| compound | space group | method | shear modulus G [GPa] | Young's modulus [GPa] |
|---|---|---|---|---|
| tetragonal Ag1 Al1 Cd2 Te4 | I-42m, no. 121 | r²SCAN | 15 | 41 |